Calculated properties

lacunar spinel GaTa4Se8 by GGA-PBE => density of states within about 0.4 eV of the Fermi level 0.403 states/eV per atom
Mo3ReS5Se3 (space group Pm) by PBE+D3(BJ) => density of states within about 0.4 eV of the Fermi level 0.253 states/eV per atom
trigonal GaB5N5P (space group P3m1), v_N[0] (site 1 of 5), supercell size: 48 atoms by GGA-PBE => density of states within about 0.4 eV of the Fermi level 0.049 states/eV per atom
fcc magnesium metal, v_Mg[0], supercell size: 27 atoms by GGA-PBEsol => density of states within about 0.4 eV of the Fermi level 0.503 states/eV per atom
PtPdGeSi (space group Pmn21), Bi substituting for Si, 25% Bi by GGA-PBEsol => density of states within about 0.4 eV of the Fermi level 0.332 states/eV per atom
tetragonal MgZn2As2P4 (space group P-42m), As_Mg[0], supercell size: 36 atoms by GGA-PBEsol => density of states within about 0.4 eV of the Fermi level 0.293 states/eV per atom
rhombohedral TaNbC2 (space group R-3m) by GGA-PBE => density of states within about 0.4 eV of the Fermi level 0.346 states/eV per atom
orthorhombic TaW2MoSe8 (space group Pmm2), v_W[0] (site 2 of 2), supercell size: 24 atoms by PBE+D3(BJ) => density of states within about 0.4 eV of the Fermi level 0.585 states/eV per atom